Calculated properties

compound & space group & theory & result \\
\hline
RbLiOsO$_4$ & I$\bar{4}$, tetragonal & DFT-r2SCAN & energy above the convex hull 114 meV atom⁻¹; cohesive energy 4.61 eV atom⁻¹; calculated density 4.32 g/cm3; formation energy with SOC -1.499 eV atom⁻¹ \\
C3H12BN & P21/c & r2SCAN + SOC & band gap E$_g$ including spin-orbit coupling (r2SCAN) 6.72 eV \\
Mg2Pd5As2 & P4/mmm & DFT-r2SCAN & reflectance at a wavelength of 450 nm 55 %; reflectance at a wavelength of 550 nm 60 %; reflectance at a wavelength of 633 nm 67 %; reflectance at a wavelength of 650 nm 67 % \\
Sr$_2$CeHfO$_6$ & P2$_1$/c, monoclinic & DFT-r2SCAN & average Bader volume of Sr 16.8 Å^3; average Bader volume of Ce 15.3 Å^3; average Bader volume of Hf 10.0 Å^3; average Bader volume of O 14.8 Å^3 \\